Calculated properties

lanthanum cobalt silicide (LaCo3Si2) in Imma, (101) surface plane, nonmagnetic calculation
functional: r2SCAN
surface formation energy: 1.75 J/m^2

bismuth aluminum oxide (BiAlO3) in R3m
functional: r2SCAN
volume: 11.2 A^3/atom

Se1 Si1 Y2 in I41/amd
functional: r2SCAN
bulk modulus K: 73 GPa

Mn1 O6 Pb1 Te1 in P312
functional: r²SCAN+U
volume: 13.6 A^3/atom

barium praseodymium gallium sulfide (Ba2PrGaS5) in Ima2
functional: HSE06
remark: 4f levels left out
computed smallest direct band-gap energy Eg,dir: 2.82 eV
computed energy gap including spin-orbit interaction: 2.81 eV

titanium tantalum carbide (TiTa2C3) in Immm
functional: PBEsol
volume: 10.6 A^3/atom

B2 HfCo in Pm-3m, (110) surface
functional: r2SCAN
remark: on (110), with the saddle 0.68 eV below the gas
kinetic barrier to dissociative adsorption of H2O gas with the r2SCAN meta-GGA: 0.00 eV

Cu2GeTe3 in Imm2, neutral Te vacancy, Te-rich
functional: r2SCAN
energy of formation: 1.42 eV